First-principles data

The (010) surface of orthorhombic La5NiTe2 (#55) (film thickness 18.8 Å) was studied in r2SCAN, where its γ_surf equals 0.7 J/m2.

Within PBEsol, the (10-10) surface of hexagonal Ga3IrY2 (#194) (film thickness 4.7 Å) is found to have a γ_surf of 1.3 J/m2.

Within PBEsol, the (100) surface of Ga2Sn2Bi (P4/mbm) (8.5 Å film) is found to have a γ_surf of 0.5 J/m2.

The (11-20) surface of Sn4SbP2 (R-3m) (10.2 Å film) was studied in HISS (remark: doubtful: it includes the strain energy of another functional's geometry), where its γ_surf equals 0.4 J/m2.

Within r2SCAN, the (110) surface of tetragonal AlZn3 (#123) (film thickness 11.8 Å) is found to have a γ_surf of 1.1 J/m2.

Within PET-OMAD-S (machine-learned potential), the (101) surface of tetragonal BrSbSr2 (#141) (film thickness 11.6 Å) is found to have a γ_surf of 0.4 J/m2.

The (001) surface of AuSn (Pnma) (5.6 Å film) was studied in HSE06 (remark: doubtful: it includes the strain energy of another functional's geometry), where its γ_surf equals 0.5 J/m2.

The (101) surface of Sc2Rh4Pt2B (I4/mmm) (13.8 Å film) was studied in HSE06 (remark: doubtful: it includes the strain energy of another functional's geometry), where its γ_surf equals 2.2 J/m2.